Computed values

Task: estimate the DFT-PBEsol result for Cs2NaAlCl6 [Fm-3m] (-3% biaxial strain in the (001) plane) (remark: doubtful).
Answer: hole mass (harmonic mean over directions) 1.424 m_e